DFT results

* diamond cubic Si in Fd-3m, (In_Si + Fe_i) complex, charge +1, spin 2, about Cs symmetry, nucleus: Si with 4 Si at 2.36 to 2.41 Å and 1 Fe at 2.83 Å, 2.83 Å from the atom with the most spin: r2SCAN on HSE06 geometries (remark: the isotropic part lacks core polarization) isotropic ²⁹Si hyperfine coupling a -3.27 MHz, axial ²⁹Si hyperfine coupling b (A∥ = a + 2b) 0.02 MHz